Simulation summary

[PET-OMAD-S (machine-learned potential)] barium strontium chloride (BaSrCl4) (P4/mmm): ΔH_mix relative to SrCl2 (Fm-3m) and BaCl2 (Fm-3m) = 6.981 meV per atom